Relaxed structures from a DFT study of a Si vacancy near the interface of Si3N4 on Si(111)

They can include metastable forms and reference structures, such as a clean host or a free molecule. Learned potentials proposed many of the starting structures, and made any amorphous part.

A periodic cell (H50N166Si343), relaxed in HSE06:
559
Lattice="11.5491 13.3358 0 -11.5491 13.3358 0 -0.9832 0.6514 26.3475" pbc="T T T"
Si -4.125 6.499 0.45
Si 1.598 3.381 0.489
Si -0.413 6.681 0.464
Si 1.598 16.714 0.506
Si -4.13 19.822 0.465
Si -0.428 20.006 0.494
Si 3.603 6.912 0.571
Si 3.597 20.249 0.568
Si -5.868 10.199 0.709
Si 1.775 10.174 0.659
Si 5.682 10.193 0.715
Si -0.333 13.642 0.736
Si 11.213 13.642 0.717
Si -6.278 16.926 0.703
Si 5.272 16.928 0.704
Si 1.77 23.506 0.655
Si -8.07 13.513 0.759
Si 3.484 13.515 0.774
Si -2.233 10.23 0.937
Si -2.241 23.554 0.932
Si -2.215 3.382 0.989
Si -2.216 16.71 1.007
Si 7.478 13.511 1.143
Si 1.631 5.679 1.182
Si -4.074 13.517 1.157
Si 1.626 19.011 1.197
Si -0.237 8.991 1.269
Si -0.246 22.319 1.267
Si -4.081 8.847 1.395
Si 7.465 8.832 1.401
Si -7.873 9.09 1.446
Si 3.678 9.089 1.458
Si -9.987 12.387 1.481
Si -6.095 12.396 1.546
Si 1.568 12.389 1.498
Si 5.459 12.392 1.549
Si -6.116 19.081 1.542
Si 5.434 19.092 1.524
Si -2.233 5.662 1.586
Si -8.076 15.709 1.556
Si 3.479 15.713 1.574
Si -4.298 15.811 1.626
Si 7.253 15.805 1.6
Si -2.254 18.977 1.635
Si -0.238 2.404 1.707
Si -0.236 15.738 1.73
Si -2.127 12.418 1.809
Si 9.422 12.411 1.792
Si 1.64 5.682 3.662
Si -0.232 9.006 3.729
Si 1.633 19.009 3.678
Si -0.253 22.319 3.722
Si -4.117 8.984 3.8
Si 3.626 9.038 3.822
Si 7.427 8.956 3.805
Si 3.618 22.37 3.803
Si -2.229 5.716 3.922
Si -9.946 12.375 3.852
Si -6.089 12.398 3.888
Si 1.618 12.387 3.871
Si 5.469 12.397 3.89
Si -8.026 15.707 3.898
Si 3.537 15.716 3.919
Si 7.365 15.748 3.938
Si -6.068 19.055 3.913
Si 5.485 19.078 3.888
Si -0.273 2.374 4.015
Si -4.194 15.744 3.97
Si -0.27 15.706 4.041
Si -2.277 19 4.002
Si -2.138 12.387 4.093
Si 9.404 12.375 4.074
Si 1.686 7.889 4.55
Si 1.675 21.224 4.532
Si -0.269 4.627 4.635
Si 3.527 4.597 4.621
Si -2.165 7.952 4.626
Si -8.001 11.25 4.59
Si 7.404 11.228 4.601
Si -4.146 11.253 4.613
Si 3.559 11.258 4.618
Si 3.54 17.948 4.639
Si -2.178 21.251 4.64
Si -6.039 7.95 4.677
Si 5.506 7.929 4.696
Si -0.228 11.203 4.698
Si -9.911 14.574 4.727
Si -6.102 14.614 4.704
Si 5.468 14.614 4.709
Si 9.307 14.627 4.739
Si -0.274 17.951 4.676
Si 7.392 17.956 4.708
Si -0.242 24.52 4.677
Si -2.243 14.634 4.772
Si 1.652 14.585 4.753
Si -4.23 17.904 4.861
Si -7.997 11.221 6.926
Si 1.669 21.216 6.924
Si -0.333 4.613 6.994
Si 3.498 4.557 7.002
Si 1.692 7.882 6.951
Si -6.049 7.951 7.03
Si -2.19 7.951 6.992
Si -4.165 11.299 6.994
Si -0.246 11.262 7.04
Si 3.576 11.257 6.963
Si 7.387 11.253 6.977
Si -0.323 17.925 7.043
Si 3.547 17.929 7.027
Si -2.211 21.224 7.004
Si -0.27 24.571 7.015
Si 5.494 7.917 7.052
Si -9.914 14.585 7.068
Si -6.118 14.587 7.053
Si -2.247 14.615 7.123
Si 1.655 14.599 7.099
Si 5.489 14.612 7.059
Si 9.305 14.605 7.086
Si 7.399 17.949 7.051
Si -4.315 17.834 7.277
Si 1.681 10.12 7.729
Si -2.222 10.19 7.722
Si 1.658 23.445 7.702
Si -2.23 23.471 7.715
Si 1.558 3.503 7.803
Si 3.6 6.748 7.83
Si -4.125 6.839 7.791
Si -0.256 6.826 7.757
Si -6.07 10.183 7.796
Si 5.48 10.156 7.808
Si -7.995 13.401 7.753
Si 3.591 13.457 7.803
Si -4.154 20.114 7.84
Si -0.253 20.144 7.767
Si 3.591 20.139 7.803
Si -0.298 26.822 7.82
Si -2.238 3.489 7.851
Si -4.196 13.522 7.894
Si -0.284 13.508 7.854
Si 7.383 13.47 7.863
Si -2.265 16.821 7.918
Si 1.611 16.839 7.862
Si 5.496 16.839 7.861
Si -6.356 16.673 8.127
Si -2.225 10.253 10.044
Si -2.2 23.497 10.037
Si 1.707 23.537 10.02
Si -4.119 6.843 10.139
Si -0.222 6.837 10.102
Si 1.727 10.112 10.052
Si -7.923 13.52 10.072
Si 3.622 13.453 10.136
Si -0.183 20.182 10.112
Si -2.196 3.481 10.224
Si 1.663 3.516 10.163
Si 3.753 6.597 10.204
Si -6.048 10.228 10.157
Si 5.497 10.154 10.172
Si -11.823 13.542 10.187
Si -0.255 13.547 10.225
Si 5.57 16.848 10.247
Si 1.645 16.861 10.239
Si -4.093 20.127 10.182
Si 3.646 20.137 10.172
Si 7.389 13.471 10.256
Si -4.238 13.693 10.293
Si -2.195 16.845 10.284
Si -7.737 15.848 10.452
Si -0.269 9.108 10.712
Si -0.227 22.439 10.713
Si 3.615 8.901 10.842
Si -7.976 9.049 10.833
Si -4.103 9.089 10.834
Si -9.851 12.427 10.834
Si 3.613 15.689 10.838
Si -2.176 5.742 10.864
Si 1.7 12.353 10.878
Si 9.364 12.356 10.876
Si -2.241 12.48 10.889
Si -2.115 19.104 10.889
Si -4.098 22.38 10.858
Si 1.705 5.739 10.991
Si 1.714 19.101 11.02
Si -0.26 2.433 11.085
Si 5.466 12.342 11.112
Si -6.093 12.424 11.09
Si -0.269 15.774 11.15
Si 5.567 19.068 11.106
Si 7.456 15.678 11.157
Si -5.779 18.817 11.206
Si -4.191 15.989 11.258
Si -7.782 15.794 12.891
Si -0.274 9.09 13
Si -0.26 22.44 13
Si -8.062 9.068 13.147
Si 3.624 15.699 13.134
Si -2.18 5.809 13.184
Si 3.491 9.033 13.151
Si -4.145 9.1 13.153
Si -2.169 12.373 13.206
Si 9.391 12.357 13.198
Si -9.856 12.471 13.161
Si 1.679 12.452 13.211
Si -2.168 19.156 13.211
Si -4.13 22.434 13.169
Si 1.794 5.807 13.38
Si 1.791 19.157 13.409
Si -0.254 2.58 13.513
Si 5.406 12.322 13.548
Si -6.145 12.361 13.522
Si 7.495 15.647 13.634
Si -0.27 15.917 13.578
Si -5.889 19.089 13.597
Si 5.608 19.083 13.551
Si -4.029 15.695 13.665
Si -9.774 14.758 13.844
Si -2.178 8.052 13.869
Si -0.197 11.264 13.884
Si -2.159 21.4 13.881
Si -0.18 24.619 13.874
Si -6.105 8.109 13.996
Si 5.462 8.115 14.009
Si -4.104 11.274 13.999
Si 7.464 11.267 14.016
Si 1.692 14.704 14.034
Si -7.852 17.843 14.044
Si 1.535 8.064 14.066
Si 3.661 17.827 14.091
Si 1.543 21.42 14.075
Si -0.234 5.041 14.192
Si -8.145 11.15 14.161
Si 3.397 11.119 14.165
Si -0.231 18.386 14.228
Si -3.901 4.66 14.331
Si -1.984 14.415 14.311
Si 9.572 14.409 14.288
Si -6.175 14.605 14.282
Si 5.341 14.556 14.338
Si -3.875 18.017 14.392
H -3.941 11.083 15.471
H 7.644 11.073 15.486
N -1.87 8.217 15.589
N -6.16 8.718 15.617
N 5.409 8.729 15.626
N 0.15 11.227 15.623
N -9.489 14.801 15.563
N -7.981 17.228 15.64
N -1.851 21.57 15.597
N 0.161 24.578 15.61
N 1.985 14.778 15.739
N 3.548 17.219 15.691
N -0.537 5.872 15.807
N 1.037 8.433 15.785
N -8.539 10.479 15.804
N 3.007 10.453 15.805
H -4.405 15.49 15.801
H 7.114 15.478 15.797
N -0.518 19.218 15.843
N 1.049 21.786 15.793
N -1.688 13.59 15.867
N 9.86 13.592 15.852
N -3.449 4.804 16.025
H -2.179 9.108 15.963
N -6.713 14.606 16.017
H -2.161 22.459 15.974
H -9.878 14.055 16.137
N 4.805 14.577 16.065
N -3.414 18.158 16.077
H -5.403 8.383 16.207
H 6.183 8.425 16.21
Si -8.155 15.595 16.244
Si -0.421 7.616 16.304
Si 1.332 10.108 16.313
Si 3.366 15.581 16.308
Si -0.406 20.967 16.317
Si 1.338 23.464 16.31
H 1.552 14.119 16.388
Si -1.826 5.013 16.63
Si -7.241 9.592 16.623
Si 4.312 9.584 16.628
H -0.288 3.195 16.674
Si -0.577 12.397 16.666
H -0.26 16.521 16.711
Si -1.791 18.351 16.678
Si -0.564 25.748 16.654
N -4.339 15.579 16.813
N 7.179 15.582 16.808
N -1.263 3.396 16.851
N -1.234 16.731 16.884
Si -2.773 13.373 17.205
Si 8.779 13.37 17.196
Si -7.5 17.728 17.245
N -4.493 13.017 17.267
N 7.057 13.016 17.274
Si -4.411 17.273 17.273
Si 7.118 17.277 17.256
Si 4.04 17.731 17.283
Si -5.579 14.498 17.352
Si 5.962 14.492 17.379
H 3.249 7.633 17.505
H -3.36 7.897 17.53
N -5.896 17.929 17.489
N 5.645 17.948 17.503
H 3.234 20.983 17.504
H -3.338 21.195 17.538
H 2.022 5.444 17.644
H -8.016 12.427 17.583
H 3.525 12.427 17.583
N -6.32 10.58 17.681
N 5.229 10.578 17.684
N -1.873 11.914 17.67
N -10.854 13.069 17.689
N 0.659 13.053 17.733
H 2.01 18.773 17.668
N -1.858 25.256 17.666
N 3.675 8.511 17.787
N -8.275 16.201 17.838
N 3.667 21.857 17.786
N 3.276 16.211 17.889
N 2.959 5.523 18.017
N -0.701 8.162 18.037
N 1.001 10.4 18.015
Si -4.925 11.512 18.039
Si 6.624 11.511 18.043
N 2.947 18.865 18.041
N -0.691 21.506 18.044
N 0.994 23.757 18.011
N -1.973 5.822 18.144
H -11.129 13.949 18.111
H 0.308 13.877 18.213
N -1.93 19.15 18.197
Si -1.899 2.722 18.283
Si -1.886 16.051 18.306
Si -2.269 7.447 18.387
N -2.148 14.377 18.447
N 9.393 14.384 18.432
Si -2.247 20.774 18.41
N -3.691 10.365 18.529
N 7.865 10.367 18.528
N -8.315 12.161 18.514
N 3.227 12.154 18.512
N -3.367 3.622 18.638
Si -9.983 11.95 18.698
Si 1.562 11.931 18.709
N -3.355 16.95 18.657
H -1.491 5.381 18.917
Si 0.094 9.34 19.034
N -6.408 14.77 18.988
N 5.141 14.77 19.015
H -1.442 18.717 18.971
Si 0.099 22.691 19.034
Si -2.299 11.218 19.141
Si -2.292 24.559 19.136
H 0.15 3.529 19.16
Si -7.083 11.162 19.183
Si 4.462 11.158 19.182
H 0.164 16.842 19.192
Si -7.11 8.389 19.297
Si 4.449 8.384 19.297
N -0.595 2.901 19.43
N -5.418 8.116 19.37
Si -7.778 15.895 19.413
N -5.408 21.453 19.373
N -5.648 12.07 19.484
N 5.897 12.067 19.488
H -4.212 14.416 19.538
H 7.336 14.42 19.542
Si 3.773 15.896 19.453
N -0.587 16.222 19.46
Si 3.091 5.576 19.729
Si -4.2 9.255 19.673
Si -4.191 22.593 19.675
Si 3.082 18.917 19.751
Si 8.696 14.008 19.939
H -9.892 15.046 19.91
H 1.66 15.047 19.927
N -3.07 7.782 19.986
N -1.197 10.156 20.004
Si -2.856 14.005 19.95
N -3.061 21.122 19.998
N -1.195 23.498 20.005
N 3.714 7.126 20.138
N 3.705 20.471 20.145
Si -3.754 4.178 20.173
Si -5.959 13.592 20.156
Si 5.587 13.584 20.17
N -7.471 17.496 20.247
Si -3.745 17.515 20.187
N -4.935 5.417 20.294
N 1.19 8.997 20.35
N -7.417 9.819 20.265
N 4.132 9.813 20.265
N -2.95 12.329 20.317
N 8.601 12.333 20.312
N 4.071 17.501 20.273
N -4.93 18.753 20.292
N 1.194 22.346 20.346
N -10.041 11.972 20.434
N 1.512 11.96 20.442
N 1.54 6.102 20.529
Si -4.715 7.018 20.469
N -9.095 15.331 20.472
N 2.453 15.324 20.498
N 1.531 19.445 20.548
Si -4.708 20.353 20.474
Si 2.212 7.685 20.825
H -2.466 7.887 20.806
Si 2.203 21.03 20.833
H -2.464 21.23 20.823
N -2.261 4.526 20.932
Si -1.173 3.16 21.002
Si -1.172 16.489 21.028
N -2.256 17.858 20.952
N -4.342 9.933 21.211
N 7.21 9.936 21.212
N -7.173 12.961 21.249
N -2.379 15.151 21.166
N 9.175 15.156 21.153
N -4.77 16.578 21.236
N 6.777 16.574 21.227
Si -6.038 17.75 21.215
Si 5.513 17.751 21.223
N 4.376 12.954 21.263
Si 1.365 10.481 21.37
Si 1.363 23.83 21.365
Si -8.777 12.518 21.602
Si 2.772 12.508 21.616
N -4.98 13.998 21.559
N 6.575 13.989 21.566
Si -3.805 11.544 21.708
Si 7.746 11.549 21.708
N 0.336 3.914 21.782
Si -1.333 10.098 21.782
N 0.338 17.25 21.805
Si -1.332 23.435 21.784
Si 0.67 5.574 21.897
Si 0.668 18.91 21.919
Si 3.771 9.646 22.03
Si -7.783 9.655 22.029
Si -3.938 15.299 21.977
Si 7.615 15.298 21.968
N -5.017 7.356 22.142
N -5.009 20.69 22.146
Si -9.467 15.31 22.19
Si 2.079 15.3 22.211
N -8.806 10.946 22.326
N 2.744 10.933 22.334
N 2.729 8.258 22.374
N 2.719 21.607 22.38
Si -2.114 5.04 22.521
N -0.833 6.205 22.522
Si -4.947 8.979 22.54
N 0.152 10.432 22.518
Si -2.114 18.371 22.541
N -0.836 19.537 22.55
Si -4.941 22.314 22.541
N 0.153 23.768 22.517
N -2.425 11.163 22.597
Si -6.058 13.142 22.558
Si 5.494 13.138 22.569
N -2.424 24.501 22.596
N -9.118 13.69 22.746
N -1.935 8.695 22.754
N 2.43 13.678 22.764
N -1.935 22.032 22.763
N -6.357 18.322 22.865
N 5.195 18.319 22.871
N -5.016 11.895 22.994
N 6.536 11.891 23.002
H 2.608 5.488 23.102
N -6.47 9.557 23.058
N 5.084 9.552 23.058
H 2.612 18.833 23.113
N -10.94 15.263 23.18
N 0.606 15.256 23.198
N -8.214 16.036 23.243
N -3.486 5.516 23.318
N 1.688 5.885 23.277
N 3.335 16.029 23.255
N -3.488 18.844 23.334
N 1.691 19.226 23.292
N -1.597 3.614 23.398
Si -5.086 6.113 23.385
N -1.599 16.94 23.412
Si -5.087 19.446 23.391
Si 0.1 3.527 23.484
Si 0.1 16.857 23.503
Si -1.065 7.474 23.651
N -3.741 15.237 23.675
N 7.813 15.241 23.666
Si -1.072 20.81 23.673
Si 1.972 7.542 23.773
Si -2.644 9.919 23.784
Si 1.969 20.885 23.778
Si -2.643 23.259 23.787
N -6.587 13.908 24.002
N 4.965 13.906 24.009
Si -8.252 14.418 24.014
Si 3.3 14.411 24.028
Si -7.152 17.191 24.001
Si 4.399 17.186 24.004
N 0.425 8.206 24.134
N -4.263 9.538 24.072
Si -5.602 10.66 24.062
Si 5.948 10.654 24.066
N 0.42 21.543 24.144
N -4.26 22.871 24.075
Si 0.185 9.94 24.177
Si 0.184 23.278 24.176
Si -2.422 2.672 24.582
Si -5.197 14.861 24.564
Si 6.359 14.862 24.558
Si -2.427 16 24.597
N -1.383 10.157 24.908
Si -10.959 15.048 24.887
Si 0.59 15.043 24.905
N -5.953 16.317 24.881
N 5.605 16.319 24.879
N -1.383 23.501 24.909
Si -3.193 5.704 25
H 3.894 7.974 24.975
H -9.531 11.187 24.974
H 2.016 11.188 24.973
Si -3.201 19.032 25.017
H 3.894 21.312 24.979
N -4.815 6.452 25.149
N -1.866 6.874 25.129
N 0.629 3.488 25.157
N 2.957 7.642 25.176
H 4.95 12.244 25.225
H -6.604 12.25 25.217
N 0.629 16.819 25.174
H -5.271 16.988 25.23
H 6.291 16.992 25.217
N -4.821 19.779 25.161
N -1.877 20.205 25.155
N 2.955 20.984 25.177
N -1.196 1.471 25.343
N 1.123 10.822 25.274
H -1.422 11.081 25.319
H -8.171 18.905 25.322
H 3.364 18.893 25.322
N 1.123 24.159 25.271
H -1.421 24.427 25.317
N 5.068 11.243 25.383
N -6.481 11.251 25.378
N -9.388 14.325 25.37
N 2.163 14.323 25.385
N -1.198 14.802 25.36
N -7.669 18.029 25.392
N 3.877 18.024 25.393
N -3.01 4.037 25.59
H -3.889 13.331 25.62
H 7.659 13.316 25.603
N -3.013 17.366 25.607
H 8.129 11.247 25.841
H -3.404 11.267 25.847
N -4.488 14.105 25.874
N 7.067 14.095 25.861
